Computed values

We ran DFT (r2SCAN) on Al$_{2}$Ni$_{3}$Mg$_{3}$ [P4/mmm] and found that its atomic volume is 15 A^3/atom.

When ZnCd$_{2}$CuS$_{4}$ [I$\bar{4}$2m] is calculated with DFT (r2SCAN), the atomic volume is 22 A^3/atom.

When Ag$_{2}$Cu$_{4}$Nb$_{3}$ [I4/mmm] is calculated with DFT (r2SCAN), the atomic volume is 15 A^3/atom.

We ran r2SCAN+rVV10 on TaSeS [R3m] and found that its atomic volume is 21 A^3/atom.